First-principles data

formula & case & theory & remark & change from the bulk in the spacing between cation layers 1 and 2 (counted from the surface, mean of both faces) [%] & change from the bulk in the spacing between cation layers 2 and 3 (counted from the surface, mean of both faces) [%] & change from the bulk in the spacing between cation layers 3 and 4 (counted from the surface, mean of both faces) [%] \\
\hline
freestanding Hf$_{0.5}$Zr$_{0.5}$O$_2$ membrane with (100) faces and 6 cation layers, derived from the antipolar orthorhombic Pbca polymorph & indices defined for lattice constants 10.0, 5.2, 5.1 Å, hafnium and zirconium occupying alternate planes, double-sided adsorption with 1 NH$_3$ per side in a 27 Å² cell & r²SCAN+rVV10 & not checked against measurements & -1.8 & 0.1 & -0.2 \\